{"compound": "clean NiSi(010) (Pnma setting, b the shortest axis)", "system": "Cl atom (bonded to W, and to Ni of the surface) of intact adsorbed WOCl4, at a coverage of 0.89/nm²", "method": "PBEsol ΔSCF on r²SCAN+rVV10 geometries", "remark": "its lab check passed, but had no case like this; the thin slab distorts; the surface is metastable, as it has a lower form; at best metastable, as a reacted form is lower", "binding energy Eb of the chlorine 2p3/2 level with respect to the Fermi energy after calibration to one experimental line [eV]": 198.69}
{"compound": "O-covered Mo(110) (0.50 ML, threefold sites, 2×1)", "system": "Cl atom (bonded to Hf, and to Mo of the surface) of intact adsorbed HfCl4, at a coverage of 0.89/nm²", "method": "PBEsol ΔSCF on r²SCAN+rVV10 geometries", "remark": "its lab check passed, but had no case like this; at best metastable, as a reacted form is lower", "binding energy Eb of the chlorine 2p3/2 level with respect to the Fermi energy after calibration to one experimental line [eV]": 198.97}
{"compound": "clean C54-TiSi2(001) slab", "system": "Cl atom (bonded to Ti of the surface) of reacted ClF3 (split into Cl (on Ti) and 3 × F (on Ti)), at a coverage of 0.64/nm²", "method": "PBEsol ΔSCF on r²SCAN+rVV10 geometries", "remark": "its lab check passed, but had no case like this; the thin slab distorts; the surface is metastable, as it has a lower form; other products may be lower", "binding energy Eb of the chlorine 2p3/2 level with respect to the Fermi energy after calibration to one experimental line [eV]": 198.06}
{"compound": "β-Si3N4(0001) with 6.0 NH2 and 6.0 NH per nm²", "system": "Cl atom (in Cl4H5HfN3Ta; bonded to Ta; Cl-Ta 2.40 Å) of the adsorbed product of the step Hf-N-H* + TaCl5 → Hf-N-TaCl4* + HCl (earlier: HfCl4 binds at N-H and loses Cl as HCl, then NH3 replaces the grafted group's Cl with NH2, releasing HCl (three times)), coverage 0.67 per nm²", "method": "PBEsol ΔSCF on r²SCAN+rVV10 geometries", "remark": "its lab check passed, but had no case like this; the product may have lower forms", "BE(Cl 2p3/2) relative to E_vac of the surface prior to adsorption (single-line experimental calibration) [eV]": 201.30}
{"compound": "bare, unpassivated amorphous Al2O3", "system": "Cl atom (bonded to Al, and to Al of the surface) of intact adsorbed AlMe2Cl, at a coverage of 0.90/nm²", "method": "PBEsol ΔSCF on r²SCAN+rVV10 geometries", "remark": "its lab check passed, but had no case like this; one small patch, and a learned potential made the glass; at best metastable, as a reacted form is lower", "BE(Cl 2p3/2) relative to E_vac of the surface prior to adsorption (single-line experimental calibration) [eV]": 205.40}
{"compound": "α-cristobalite SiO2(101) with 4.9 single silanols per nm²", "system": "Cl atom (in Cl2Hf; bonded to Hf; one of 2 alike) of the adsorbed product of the step O-H* + O-HfCl3* → (O)2HfCl2* + HCl (earlier: HfCl4 binds at O-H and loses Cl as HCl), coverage 0.61 per nm²", "method": "HSE06 ΔSCF on r²SCAN+rVV10 geometries", "remark": "its lab check passed, but had no case like this; the product may have lower forms", "BE(Cl 2p3/2) relative to E_vac of the surface prior to adsorption (single-line experimental calibration) [eV]": 205.19}
{"compound": "clean (0001) surface of ruthenium", "system": "Cl atom (bonded to 3 Ru of the surface; one of 3 alike) of reacted GeCl4 (split into ClGe (on Ru) and 3 × Cl (on Ru)), at a coverage of 0.99/nm²", "method": "PBEsol ΔSCF on r²SCAN+rVV10 geometries", "remark": "its lab check passed, but had no case like this; other products may be lower", "binding energy Eb of the chlorine 2p3/2 level with respect to the Fermi energy after calibration to one experimental line [eV]": 198.92}
{"compound": "H-terminated Si(100)-(2×1) (one H per dimer atom)", "system": "Cl atom (bonded to Si of the surface) of the adsorbed product of the step Si-H* + MoCl5 → Si-Cl* + MoHCl4, at a coverage of 0.85/nm²", "method": "r²SCAN ΔSCF on r²SCAN+rVV10 geometries", "remark": "the product may have lower forms", "BE(Cl 2p3/2) relative to E_vac of the surface prior to adsorption (single-line experimental calibration) [eV]": 203.81}
{"compound": "bare amorphous InGaZnO4", "system": "Cl atom (bonded to Si, and to Zn of the surface) of intact adsorbed SiMe3Cl, coverage 0.86 per nm²", "method": "HSE06 ΔSCF on r²SCAN+rVV10 geometries", "remark": "its lab check passed, but had no case like this; one small patch, and a learned potential made the glass; at best metastable, as a reacted form is lower", "BE(Cl 2p3/2) relative to E_vac of the surface prior to adsorption (single-line experimental calibration) [eV]": 206.24}
{"compound": "clean (111) surface of copper", "system": "Cl atom (in ClH2Si; bonded to Si) of the adsorbed product of the step SiH2Cl2 → SiH2Cl* + Cl*, at a coverage of 1.14/nm²", "method": "RPBE ΔSCF on r²SCAN+rVV10 geometries", "remark": "its lab check passed, but had no case like this; the product may have lower forms", "binding energy Eb of the chlorine 2p3/2 level with respect to the Fermi energy after calibration to one experimental line [eV]": 198.89}
{"compound": "clean RuAl(110) slab", "system": "Cl atom (bonded to Al, and to Ru of the surface) of intact adsorbed AlMe2Cl, at a coverage of 1.00/nm²", "method": "r²SCAN ΔSCF on r²SCAN+rVV10 geometries", "remark": "its lab check passed, but had no case like this; at best metastable, as a reacted form is lower", "binding energy Eb of the chlorine 2p3/2 level with respect to the Fermi energy after calibration to one experimental line [eV]": 198.73}
{"compound": "clean (111) surface of rhodium", "system": "Cl atom (bonded to Al) of intact adsorbed AlCl3, at a coverage of 1.01/nm²", "method": "RPBE ΔSCF on r²SCAN+rVV10 geometries", "remark": "its lab check passed, but had no case like this; at best metastable, as a reacted form is lower", "binding energy Eb of the chlorine 2p3/2 level with respect to the Fermi energy after calibration to one experimental line [eV]": 198.17}
{"compound": "clean (111) surface of iridium", "system": "Cl atom (in Cl2In; bonded to In, and to Ir of the surface) of reacted InCl3 (split into Cl2In (on Ir) and Cl (on Ir)), at a coverage of 0.98/nm²", "method": "PBEsol ΔSCF on r²SCAN+rVV10 geometries", "remark": "its lab check passed, but had no case like this; other products may be lower", "binding energy Eb of the chlorine 2p3/2 level with respect to the Fermi energy after calibration to one experimental line [eV]": 197.80}
{"compound": "clean (110) surface of tungsten", "system": "Cl atom (in ClSi; bonded to Si) of reacted SiCl4 (split into ClSi (on W) and 3 × Cl (on W)), at a coverage of 0.88/nm²", "method": "RPBE ΔSCF on r²SCAN+rVV10 geometries", "remark": "its lab check passed, but had no case like this; other products may be lower", "binding energy Eb of the chlorine 2p3/2 level with respect to the Fermi energy after calibration to one experimental line [eV]": 199.16}
{"compound": "clean m-ZrO2(-111)", "system": "Cl atom (bonded to 2 Zr of the surface) of the adsorbed product of the step MoO2Cl2 → MoO2Cl* + Cl*, at a coverage of 0.75/nm²", "method": "PBEsol ΔSCF on r²SCAN+rVV10 geometries", "remark": "its lab check passed, but had no case like this; the product may have lower forms", "BE(Cl 2p3/2) relative to E_vac of the surface prior to adsorption (single-line experimental calibration) [eV]": 203.29}
{"compound": "hydroxylated monoclinic HfO2(-111) surface (2.3 terminal OH/nm², 2.3 bridging OH/nm²)", "system": "Cl atom (bonded to Si; accepting an H bond from O) of intact adsorbed Si(nPr)Cl3, at a coverage of 0.76/nm²", "method": "HSE06 ΔSCF on r²SCAN+rVV10 geometries", "remark": "its lab check passed, but had no case like this; at best metastable, as a reacted form is lower", "BE(Cl 2p3/2) relative to E_vac of the surface prior to adsorption (single-line experimental calibration) [eV]": 204.04}